Computed values

r²SCAN+rVV10 run on tetragonal LiBiSe2 in #141 finished: calculated density = 6.45 g/cc, cohesive energy (E_coh) = 3.19 eV per atom
r²SCAN run on tetragonal Na2BeGeO4 in #82 finished: calculated density = 3.58 g/cc, formation energy with respect to competing phases = 10 meV/atom, cohesive energy (E_coh) = 4.85 eV per atom
r²SCAN run on tetragonal Tl4UO5 in #87 finished: calculated density = 9.59 g/cc, cohesive energy (E_coh) = 4.62 eV per atom
r²SCAN run on monoclinic Y2TiSiO7 in #4 finished: calculated density = 4.02 g/cc, cohesive energy (E_coh) = 6.95 eV per atom
r²SCAN run on LaTh2 in P4/nmm finished: calculated density = 9.96 g/cc, formation energy with respect to competing phases = 8 meV/atom, cohesive energy (E_coh) = 5.27 eV per atom, Fermi-level density of states = 1.21 per eV per atom
r²SCAN run on krauskopfite (BaSi2O4(OH)2·2H2O) finished: calculated density = 3.11 g/cc, formation energy with respect to competing phases = -5 meV/atom, cohesive energy (E_coh) = 4.88 eV per atom; vs measured: density = 3.14 g/cm³ (krauskopfite, single crystal, measured specific gravity)
r²SCAN run on rhombohedral barium hydroxide iodide (Ba(OH)I) in #160 finished: calculated density = 4.39 g/cc, formation energy with respect to competing phases = 40 meV/atom, cohesive energy (E_coh) = 4.15 eV per atom
r²SCAN+rVV10 run on monoclinic Tl4TiS4 in #14 finished: calculated density = 6.59 g/cc, formation energy with respect to competing phases = -25 meV/atom, cohesive energy (E_coh) = 3.79 eV per atom
r²SCAN run on LiCd2SbTe in P-4m2 finished: calculated density = 5.53 g/cc, cohesive energy (E_coh) = 2.14 eV per atom
r²SCAN+rVV10 run on rhombohedral trisodium hexafluoroaluminate (Na3AlF6) in #148 finished: calculated density = 2.84 g/cc, formation energy with respect to competing phases = 12 meV/atom, cohesive energy (E_coh) = 4.67 eV per atom; vs measured: Na3AlF6 (cryolite, monoclinic, P21/c): density = 2.97 g/cm³ (specific gravity)
GGA-PBEsol run on tetragonal NaGaS2 in #122 finished: calculated density = 2.89 g/cc
r²SCAN run on SrIrSn2 in Cmcm finished: calculated density = 8.82 g/cc, formation energy with respect to competing phases = -26 meV/atom, cohesive energy (E_coh) = 4.47 eV per atom, Fermi-level density of states = 0.43 per eV per atom
r²SCAN+rVV10 run on cubic La3Th in #223 finished: calculated density = 7.89 g/cc, cohesive energy (E_coh) = 4.60 eV per atom, Fermi-level density of states = 1.847 per eV per atom
r²SCAN run on orthorhombic Ba3Rh4 in #71 finished: calculated density = 6.97 g/cc, cohesive energy (E_coh) = 4.14 eV per atom, Fermi-level density of states = 0.51 per eV per atom
r²SCAN run on orthorhombic potassium vanadium trioxide (KVO3) in #38 finished: calculated density = 3.28 g/cc, formation energy with respect to competing phases = 43 meV/atom, cohesive energy (E_coh) = 5.31 eV per atom; vs measured: KVO3 (orthorhombic, Pbcm): density = 2.848 g/cm³ (calculated from measured cell, X-ray density)
r²SCAN+rVV10 run on trigonal caesium bismuth bromide finished: calculated density = 4.82 g/cc, formation energy with respect to competing phases = -19 meV/atom, cohesive energy (E_coh) = 2.91 eV per atom; vs measured: density = 4.65 g/cm³
r²SCAN run on orthorhombic NbRh2B2 in #44 finished: calculated density = 9.40 g/cc, formation energy with respect to competing phases = 20 meV/atom, cohesive energy (E_coh) = 6.53 eV per atom, Fermi-level density of states = 0.37 per eV per atom
r²SCAN run on cubic Th2TcOs in #225 finished: calculated density = 13.77 g/cc, formation energy with respect to competing phases = 202 meV/atom, cohesive energy (E_coh) = 6.64 eV per atom, Fermi-level density of states = 0.55 per eV per atom
r²SCAN run on monoclinic silver hexacyanoiridate(III) (Ag3Ir(CN)6) in #8, spin-unpolarized finished: calculated density = 3.29 g/cc, cohesive energy (E_coh) = 5.29 eV per atom
r²SCAN+rVV10 run on CaC2-type lutetium dicarbide finished: calculated density = 8.77 g/cc, formation energy with respect to competing phases = 96 meV/atom, cohesive energy (E_coh) = 7.01 eV per atom, Fermi-level density of states = 0.22 per eV per atom; vs measured: density = 8.73 g/cm³
r²SCAN+rVV10 run on NiAs-type zirconium monotelluride finished: calculated density = 7.62 g/cc, formation energy with respect to competing phases = 81 meV/atom, cohesive energy (E_coh) = 5.24 eV per atom, Fermi-level density of states = 0.36 per eV per atom
GGA-PBEsol run on tetragonal sodium tetrafluoroaurate(III) (NaAuF4) in #127 finished: calculated density = 5.72 g/cc; vs measured: NaAuF4 (KBrF4 type, I4/mcm): density = 5.88 g/cm³ (powder, X-ray density)
r²SCAN run on rhombohedral LuPaO4 in #166 finished: calculated density = 10.27 g/cc, formation energy with respect to competing phases = 18 meV/atom, cohesive energy (E_coh) = 7.64 eV per atom
r²SCAN+rVV10 run on Li2SnGeS4 in C2 finished: calculated density = 3.32 g/cc, formation energy with respect to competing phases = 19 meV/atom, cohesive energy (E_coh) = 3.77 eV per atom
GGA-PBEsol run on B11 TiAg in P4/nmm finished: calculated density = 7.79 g/cc, Fermi-level density of states = 0.37 per eV per atom
r²SCAN run on hexagonal RbSe in #176 finished: calculated density = 3.60 g/cc, formation energy with respect to competing phases = 42 meV/atom, cohesive energy (E_coh) = 2.70 eV per atom, Fermi-level density of states = 0.51 per eV per atom
r²SCAN run on NaAu4Cd2 in I4/mmm finished: calculated density = 12.31 g/cc, formation energy with respect to competing phases = 12 meV/atom, cohesive energy (E_coh) = 2.69 eV per atom, Fermi-level density of states = 0.20 per eV per atom
r²SCAN+rVV10 run on In9Ta4F24 in P-1, no spin finished: calculated density = 5.74 g/cc, cohesive energy (E_coh) = 4.80 eV per atom, Fermi-level density of states = 0.08 per eV per atom
r²SCAN run on CaBe2Si2 in I4/mmm finished: calculated density = 2.52 g/cc, cohesive energy (E_coh) = 4.06 eV per atom, Fermi-level density of states = 0.186 per eV per atom
r²SCAN run on orthorhombic Ba2CuInH4 in #38 finished: calculated density = 4.99 g/cc, formation energy with respect to competing phases = 108 meV/atom, cohesive energy (E_coh) = 2.87 eV per atom, Fermi-level density of states = 0.20 per eV per atom
r²SCAN run on rhombohedral CoMoN2 in #160 finished: calculated density = 7.96 g/cc, formation energy with respect to competing phases = 45 meV/atom, cohesive energy (E_coh) = 5.29 eV per atom
r²SCAN run on tetragonal ordered Ge0.25Si0.75 in #122 finished: calculated density = 3.14 g/cc, formation energy with respect to competing phases = 6 meV/atom